Relaxed structures from a DFT study of the Ga vacancy at the Ga core of the perfect 60° dislocation in GaAs (F-43m)

They can include metastable forms and reference structures, such as a clean host or a free molecule. Learned potentials proposed many of the starting structures, and made any amorphous part.

The defect in the dipole's cell (As288Ga287, charge -2, net moment 0.7 μB), relaxed in r2SCAN:
575
Lattice="18.9511 -19.7375 -0.8986 22.6495 19.7375 0.508 0 0 16.0337" pbc="T T T"
As 24.904 -0.397 -0.183
Ga 27.186 0.472 -0.069
As 23.028 -3.695 0.012
Ga 18.34 -2.878 0.001
Ga 25.335 -2.841 0.03
Ga 23.186 -6.158 0.141
As 16.102 -3.752 0.086
As 20.64 -16.859 0.205
Ga 23.022 -16.024 0.203
As 23.188 -13.558 0.232
As 25.606 -10.274 0.229
Ga 20.928 -9.446 0.219
As 20.878 -6.985 0.161
As 27.953 -6.919 0.208
Ga 16.266 -6.193 0.222
As 30.298 -3.44 0.218
Ga 16.116 -16.031 0.265
As 16.273 -13.577 0.321
Ga 25.554 -12.763 0.251
Ga 18.578 -12.737 0.261
As 18.623 -10.281 0.263
Ga 27.952 -9.433 0.272
Ga 30.289 -5.979 0.282
Ga 14.059 -9.483 0.381
As 14.009 -7.059 0.387
Ga 11.643 -3.017 0.414
As 11.137 -0.643 0.382
As 11.776 -10.297 0.505
Ga 32.804 -2.786 0.504
Ga 9.471 -6.368 0.619
As 7.159 -7.049 0.724
As 9.468 -3.985 0.744
As 40.417 -0.436 0.662
As 33.452 -0.338 0.681
Ga 35.9 0.455 0.689
As 36.449 2.878 0.831
Ga 5.163 -2.856 0.876
Ga 32.002 3.936 0.921
Ga 34.419 7.03 0.947
Ga 1.189 0.443 1.046
As 32.111 6.334 1.046
As 5.702 -0.44 1.07
Ga 8.128 0.333 1.067
As 8.82 2.742 1.136
As 29.934 2.776 1.052
Ga 27.57 7.073 1.246
Ga 29.81 10.28 1.162
Ga 11.362 3.451 1.276
As 11.317 6.001 1.254
Ga 13.654 6.924 1.335
As 13.657 9.444 1.28
As 27.52 9.495 1.262
Ga 25.328 13.587 1.34
Ga 25.478 3.728 1.404
As 18.41 6.149 1.414
As 25.32 6.181 1.35
Ga 20.718 6.977 1.407
As 20.671 9.441 1.379
Ga 16.001 10.271 1.353
Ga 22.975 10.277 1.352
As 23.025 12.736 1.381
As 16.059 12.759 1.356
Ga 18.418 13.556 1.4
As 25.497 16.04 1.419
As 16.262 2.833 1.474
As 23.231 2.857 1.513
Ga 18.566 3.682 1.502
As 18.611 16.022 1.46
Ga 20.985 16.863 1.468
As 14.451 -0.542 1.553
Ga 16.684 0.386 1.677
As 21.381 -0.437 1.761
Ga 23.648 0.412 1.753
As 28.705 -0.144 1.857
As 19.525 -3.713 2.026
Ga 21.803 -2.878 1.987
As 26.616 -3.637 2.06
Ga 14.933 -2.928 2.073
Ga 28.906 -2.592 2.117
Ga 19.532 -16.021 2.218
Ga 22.038 -12.731 2.237
As 22.092 -10.266 2.225
Ga 24.423 -9.445 2.222
As 17.421 -7.01 2.225
As 24.392 -6.972 2.159
Ga 19.7 -6.167 2.157
Ga 26.717 -6.11 2.184
As 17.194 -16.881 2.254
As 19.707 -13.562 2.258
Ga 15.176 -12.725 2.338
As 29.118 -10.317 2.295
Ga 17.481 -9.456 2.272
As 31.469 -6.888 2.313
As 15.195 -10.291 2.37
Ga 12.865 -6.267 2.409
As 12.749 -3.854 2.397
Ga 10.628 -9.529 2.532
Ga 33.844 -6.124 2.455
As 33.998 -3.638 2.504
As 10.609 -7.129 2.594
Ga 36.431 -2.867 2.57
As 36.953 -0.432 2.682
Ga 39.341 0.423 2.674
Ga 32.946 0.814 2.733
Ga 6.07 -6.207 2.752
Ga 8.457 -3.093 2.791
As 6.154 -3.775 2.854
As 33.109 3.183 2.945
Ga 35.445 3.806 2.85
As 35.53 6.225 2.935
As 2.263 -0.415 3.043
Ga 28.831 3.761 3.002
As 9.044 -0.726 3.094
Ga 4.642 0.438 3.073
As 5.201 2.864 3.103
Ga 7.651 3.62 3.137
Ga 30.969 7.093 3.068
As 30.958 9.5 3.139
As 7.76 6.112 3.161
As 28.728 6.208 3.189
Ga 10.141 6.893 3.237
As 12.676 2.705 3.317
As 24.114 9.452 3.348
Ga 12.487 10.324 3.264
Ga 26.394 10.305 3.279
As 26.423 12.742 3.329
Ga 13.153 0.236 3.438
As 26.625 2.881 3.401
Ga 14.996 3.635 3.436
As 14.882 6.12 3.363
As 21.889 6.156 3.416
Ga 17.21 6.963 3.405
Ga 24.171 6.998 3.355
As 17.18 9.441 3.366
Ga 19.509 10.26 3.383
As 19.568 12.727 3.4
Ga 21.897 13.562 3.395
Ga 24.425 16.889 3.44
As 19.778 2.856 3.53
Ga 22.057 3.697 3.495
As 22.09 16.022 3.46
Ga 27.146 0.444 3.608
As 17.909 -0.444 3.728
Ga 20.173 0.409 3.723
As 24.88 -0.423 3.783
As 23.02 -3.705 4.021
Ga 18.34 -2.878 4.008
Ga 25.327 -2.86 4.013
Ga 23.183 -6.165 4.147
As 16.102 -3.752 4.095
As 20.641 -16.859 4.213
Ga 23.022 -16.024 4.211
As 23.188 -13.558 4.24
As 25.606 -10.274 4.236
Ga 20.926 -9.449 4.227
As 20.875 -6.99 4.169
As 27.955 -6.917 4.211
Ga 16.266 -6.192 4.23
As 30.31 -3.44 4.177
Ga 16.111 -16.031 4.268
As 16.269 -13.577 4.329
Ga 25.554 -12.763 4.259
Ga 18.575 -12.738 4.269
As 18.621 -10.283 4.271
Ga 27.952 -9.432 4.279
Ga 30.294 -5.977 4.286
Ga 14.063 -9.479 4.391
As 14.01 -7.057 4.395
Ga 11.643 -3.02 4.422
As 11.137 -0.646 4.39
As 11.779 -10.288 4.515
Ga 32.809 -2.776 4.492
Ga 9.47 -6.373 4.626
As 7.158 -7.056 4.73
As 40.418 -0.437 4.667
Ga 35.905 0.456 4.702
As 9.468 -3.989 4.751
As 33.45 -0.332 4.761
As 36.441 2.878 4.834
Ga 5.163 -2.856 4.884
Ga 34.431 7.043 4.967
As 5.702 -0.44 5.079
Ga 8.128 0.333 5.075
Ga 1.189 0.443 5.052
As 8.821 2.743 5.145
As 29.874 3.092 5.12
Ga 32.094 3.967 5.05
As 32.12 6.359 5.057
Ga 27.583 7.029 5.205
As 27.528 9.462 5.25
Ga 29.809 10.272 5.163
Ga 11.362 3.451 5.284
As 11.317 6.002 5.263
Ga 13.654 6.924 5.344
As 13.657 9.444 5.288
Ga 25.327 13.588 5.349
Ga 25.479 3.721 5.389
As 18.411 6.149 5.422
As 25.323 6.172 5.352
Ga 20.718 6.977 5.414
As 20.67 9.44 5.388
Ga 16 10.271 5.362
Ga 22.975 10.276 5.359
As 23.025 12.735 5.389
As 16.059 12.76 5.365
Ga 18.417 13.555 5.406
As 25.497 16.04 5.428
As 16.262 2.834 5.482
As 23.232 2.857 5.512
Ga 18.567 3.682 5.509
As 18.611 16.021 5.465
Ga 20.985 16.863 5.474
As 14.451 -0.541 5.562
Ga 16.684 0.386 5.685
Ga 23.656 0.416 5.734
As 21.388 -0.437 5.763
As 28.27 -0.37 5.788
As 19.524 -3.713 6.035
Ga 21.802 -2.879 5.994
As 26.612 -3.654 6.065
Ga 14.934 -2.927 6.082
Ga 28.962 -2.758 6.138
Ga 30.244 0.908 6.084
Ga 19.529 -16.021 6.224
Ga 22.038 -12.732 6.245
As 22.092 -10.267 6.233
Ga 24.424 -9.449 6.23
As 17.421 -7.01 6.234
As 24.39 -6.975 6.167
Ga 19.7 -6.167 6.165
Ga 26.718 -6.128 6.192
As 17.19 -16.88 6.258
As 19.706 -13.563 6.265
Ga 15.176 -12.726 6.35
As 29.118 -10.317 6.302
Ga 17.481 -9.456 6.281
As 31.471 -6.887 6.32
As 15.196 -10.292 6.38
Ga 12.868 -6.264 6.418
As 12.75 -3.851 6.406
Ga 10.633 -9.521 6.544
Ga 33.845 -6.118 6.463
As 33.997 -3.631 6.505
As 10.611 -7.122 6.603
Ga 36.431 -2.868 6.574
As 36.96 -0.435 6.688
Ga 39.342 0.423 6.678
Ga 6.07 -6.21 6.758
Ga 8.457 -3.094 6.798
Ga 32.531 0.748 6.825
As 6.154 -3.777 6.862
Ga 35.457 3.795 6.87
As 35.535 6.217 6.948
As 33.171 3.091 6.995
As 9.044 -0.727 7.101
As 2.262 -0.414 7.05
Ga 4.641 0.438 7.081
As 5.201 2.864 7.111
Ga 7.651 3.621 7.145
Ga 30.988 7.112 7.09
As 30.96 9.516 7.149
Ga 28.761 3.892 7.152
As 7.76 6.112 7.169
As 28.714 6.302 7.222
Ga 10.141 6.893 7.245
As 12.677 2.705 7.326
Ga 12.487 10.324 7.273
Ga 26.4 10.288 7.271
As 26.425 12.73 7.329
Ga 13.153 0.237 7.448
As 26.6 2.902 7.426
Ga 14.997 3.635 7.445
As 14.882 6.12 7.372
As 21.892 6.154 7.422
Ga 17.211 6.963 7.413
Ga 24.174 6.995 7.361
As 17.18 9.441 7.374
As 24.116 9.448 7.353
Ga 19.509 10.261 7.392
As 19.568 12.728 7.407
Ga 21.896 13.562 7.402
Ga 24.424 16.891 7.447
As 19.781 2.856 7.537
Ga 22.06 3.695 7.502
As 22.09 16.022 7.468
As 17.913 -0.443 7.736
Ga 20.179 0.409 7.728
Ga 27.06 0.485 7.745
As 24.832 -0.434 7.801
As 23.021 -3.707 8.029
Ga 18.341 -2.878 8.018
Ga 25.332 -2.87 8.028
As 16.103 -3.75 8.104
As 20.64 -16.859 8.219
Ga 23.021 -16.024 8.219
As 23.188 -13.558 8.248
As 25.606 -10.274 8.245
Ga 20.927 -9.449 8.236
As 20.875 -6.989 8.178
As 27.958 -6.92 8.222
Ga 16.267 -6.191 8.238
Ga 23.184 -6.168 8.156
As 30.337 -3.44 8.212
Ga 16.119 -16.033 8.28
As 16.274 -13.578 8.338
Ga 25.553 -12.764 8.267
Ga 18.577 -12.738 8.278
As 18.622 -10.282 8.279
Ga 27.954 -9.435 8.289
Ga 30.3 -5.988 8.298
Ga 14.065 -9.478 8.4
As 14.011 -7.055 8.404
Ga 11.643 -3.018 8.431
As 11.136 -0.644 8.399
As 11.782 -10.286 8.525
Ga 32.861 -2.744 8.516
Ga 9.47 -6.368 8.636
As 7.158 -7.05 8.739
As 40.417 -0.435 8.674
As 33.509 -0.322 8.75
Ga 35.906 0.447 8.706
As 9.468 -3.986 8.76
As 36.461 2.87 8.849
Ga 5.162 -2.856 8.891
Ga 32.126 3.972 9.028
Ga 34.437 7.044 8.976
As 5.7 -0.44 9.086
Ga 8.127 0.333 9.083
Ga 1.187 0.443 9.06
As 32.125 6.362 9.074
As 8.82 2.743 9.153
As 29.892 3.115 9.158
Ga 27.564 7.069 9.248
Ga 29.81 10.279 9.177
Ga 11.362 3.451 9.292
As 11.317 6.002 9.271
As 13.657 9.444 9.297
As 27.52 9.492 9.269
Ga 25.462 3.729 9.432
As 18.413 6.149 9.431
As 25.318 6.179 9.368
Ga 13.654 6.924 9.352
Ga 20.721 6.976 9.423
As 20.672 9.44 9.395
Ga 16.001 10.272 9.369
Ga 22.977 10.275 9.366
As 23.025 12.734 9.396
As 16.06 12.761 9.371
Ga 18.418 13.558 9.415
Ga 25.328 13.584 9.35
As 25.496 16.038 9.433
As 16.266 2.835 9.491
As 23.222 2.856 9.53
Ga 18.572 3.682 9.519
As 18.611 16.023 9.472
Ga 20.984 16.864 9.481
As 14.456 -0.539 9.571
Ga 16.69 0.387 9.695
As 21.377 -0.44 9.779
As 28.274 -0.354 9.823
Ga 23.638 0.416 9.768
As 19.525 -3.713 10.043
Ga 21.805 -2.88 10.006
As 26.609 -3.653 10.081
Ga 14.935 -2.925 10.091
Ga 28.955 -2.761 10.149
Ga 30.27 0.906 10.073
Ga 19.535 -16.021 10.233
As 22.093 -10.266 10.242
Ga 24.425 -9.448 10.24
As 17.422 -7.01 10.242
As 24.391 -6.974 10.177
Ga 19.701 -6.167 10.174
Ga 26.72 -6.13 10.203
As 17.201 -16.882 10.268
As 19.709 -13.562 10.274
Ga 22.039 -12.731 10.254
As 29.119 -10.317 10.312
Ga 17.482 -9.456 10.289
As 31.475 -6.888 10.332
Ga 15.177 -12.726 10.358
As 15.198 -10.292 10.388
Ga 12.869 -6.261 10.426
As 12.751 -3.849 10.414
Ga 33.85 -6.12 10.474
As 34.013 -3.637 10.523
Ga 10.635 -9.518 10.553
As 10.612 -7.12 10.612
Ga 36.442 -2.864 10.587
As 36.969 -0.432 10.696
Ga 39.345 0.422 10.691
Ga 6.07 -6.205 10.767
Ga 8.457 -3.092 10.807
Ga 32.567 0.73 10.792
As 6.154 -3.773 10.87
Ga 35.456 3.791 10.873
As 33.169 3.087 10.992
As 35.537 6.214 10.956
As 9.044 -0.725 11.11
As 2.259 -0.415 11.06
Ga 4.639 0.438 11.09
As 5.199 2.864 11.119
Ga 30.99 7.116 11.105
Ga 7.65 3.62 11.154
Ga 28.765 3.9 11.197
As 7.759 6.112 11.178
As 28.713 6.312 11.237
As 30.962 9.52 11.159
As 12.677 2.707 11.334
Ga 10.141 6.893 11.255
Ga 12.489 10.322 11.282
Ga 26.392 10.308 11.289
As 26.422 12.745 11.34
As 14.883 6.121 11.38
As 21.889 6.154 11.434
Ga 17.212 6.964 11.421
Ga 24.17 6.997 11.381
As 17.181 9.443 11.382
As 24.114 9.451 11.363
Ga 19.51 10.262 11.4
As 19.568 12.73 11.416
Ga 21.897 13.564 11.41
Ga 13.154 0.238 11.454
As 26.603 2.909 11.451
Ga 14.998 3.635 11.452
Ga 22.062 3.696 11.527
As 22.087 16.024 11.476
Ga 24.423 16.888 11.455
As 19.783 2.856 11.551
As 17.916 -0.442 11.748
Ga 20.183 0.41 11.75
As 24.841 -0.428 11.82
Ga 27.069 0.498 11.799
As 23.024 -3.703 12.04
Ga 18.343 -2.876 12.027
Ga 25.334 -2.865 12.05
As 16.104 -3.749 12.112
As 20.64 -16.86 12.231
Ga 23.021 -16.024 12.229
Ga 20.928 -9.448 12.245
As 20.876 -6.988 12.187
As 27.958 -6.917 12.233
Ga 16.269 -6.189 12.247
Ga 23.185 -6.165 12.166
As 30.336 -3.434 12.219
Ga 16.122 -16.034 12.284
As 16.275 -13.578 12.346
As 23.188 -13.558 12.258
Ga 25.554 -12.763 12.276
Ga 18.578 -12.737 12.286
As 18.623 -10.282 12.288
As 25.607 -10.273 12.254
Ga 27.954 -9.434 12.298
Ga 30.3 -5.983 12.307
Ga 14.066 -9.476 12.407
As 14.012 -7.054 12.412
Ga 11.643 -3.016 12.44
As 11.137 -0.642 12.406
As 11.783 -10.285 12.533
Ga 32.861 -2.74 12.52
Ga 9.471 -6.367 12.644
As 7.158 -7.045 12.747
As 40.415 -0.435 12.689
Ga 35.899 0.444 12.708
As 9.468 -3.984 12.768
As 33.501 -0.318 12.753
Ga 5.162 -2.856 12.901
As 36.466 2.867 12.851
Ga 32.12 3.965 13.024
Ga 34.434 7.046 12.98
As 5.7 -0.44 13.095
Ga 8.127 0.333 13.092
Ga 1.187 0.443 13.072
As 32.126 6.36 13.084
As 8.82 2.743 13.161
As 29.878 3.156 13.204
Ga 29.809 10.284 13.185
Ga 11.362 3.451 13.301
As 11.317 6.002 13.279
Ga 27.558 7.08 13.259
As 13.658 9.444 13.306
As 27.518 9.501 13.276
As 18.411 6.15 13.439
As 25.318 6.178 13.38
Ga 13.654 6.924 13.361
Ga 20.719 6.977 13.435
As 20.671 9.441 13.404
Ga 16.002 10.272 13.379
Ga 22.975 10.278 13.376
As 23.024 12.737 13.405
As 16.061 12.761 13.383
Ga 18.419 13.558 13.425
Ga 25.328 13.587 13.365
As 25.496 16.04 13.444
As 16.263 2.835 13.499
As 23.237 2.859 13.547
Ga 18.568 3.683 13.528
Ga 25.485 3.727 13.478
As 18.611 16.024 13.488
Ga 20.984 16.864 13.494
As 14.453 -0.539 13.578
Ga 16.685 0.387 13.703
As 21.399 -0.431 13.796
Ga 23.671 0.422 13.805
As 28.267 -0.336 13.876
Ga 21.806 -2.874 14.017
As 19.527 -3.71 14.051
As 26.616 -3.641 14.096
Ga 14.935 -2.925 14.099
Ga 19.531 -16.021 14.244
Ga 24.425 -9.446 14.249
As 24.392 -6.97 14.186
Ga 19.702 -6.164 14.183
Ga 26.72 -6.119 14.213
Ga 28.965 -2.737 14.161
Ga 30.227 0.966 14.175
As 17.193 -16.88 14.28
As 19.708 -13.562 14.283
Ga 22.039 -12.73 14.263
As 22.093 -10.265 14.251
As 29.118 -10.317 14.321
Ga 17.483 -9.454 14.298
As 17.423 -7.008 14.251
As 31.471 -6.886 14.342
Ga 15.179 -12.723 14.364
As 15.199 -10.29 14.396
Ga 12.87 -6.26 14.434
As 12.751 -3.848 14.422
Ga 33.846 -6.119 14.482
As 33.998 -3.633 14.537
Ga 10.636 -9.515 14.56
As 10.614 -7.117 14.62
Ga 36.429 -2.866 14.601
As 36.953 -0.431 14.708
Ga 39.338 0.424 14.704
Ga 6.07 -6.206 14.778
Ga 8.457 -3.092 14.816
Ga 32.542 0.762 14.766
As 6.154 -3.774 14.879
Ga 35.466 3.799 14.869
As 33.187 3.096 14.986
As 35.54 6.219 14.96
As 9.044 -0.726 15.118
As 2.262 -0.415 15.069
Ga 4.641 0.438 15.099
As 5.201 2.864 15.128
Ga 30.981 7.128 15.11
Ga 7.651 3.62 15.162
As 7.76 6.112 15.186
As 28.705 6.343 15.246
As 30.965 9.529 15.166
As 12.676 2.706 15.343
Ga 28.824 3.941 15.307
Ga 10.141 6.893 15.263
Ga 12.487 10.324 15.29
Ga 26.395 10.301 15.304
As 14.882 6.12 15.388
As 21.89 6.155 15.442
Ga 17.211 6.963 15.43
Ga 24.171 7.002 15.389
As 17.181 9.441 15.391
As 24.113 9.454 15.372
Ga 19.51 10.262 15.409
As 19.569 12.729 15.426
As 26.423 12.74 15.352
Ga 21.897 13.563 15.421
Ga 13.153 0.238 15.463
As 26.654 2.896 15.466
Ga 14.996 3.635 15.461
Ga 22.058 3.695 15.532
As 22.09 16.023 15.486
Ga 24.424 16.889 15.465
As 19.778 2.857 15.556
As 17.91 -0.444 15.754
Ga 20.175 0.409 15.752
